DFT results

Q: What does r2SCAN+rVV10 give for In incorporated on the Pb sublattice (In_{Pb}) (site 1 of 2) in Pb7SnS8 in I4/mmm (sublattice concentration 1/14)?
A: The substitutional energy is 0.52 eV.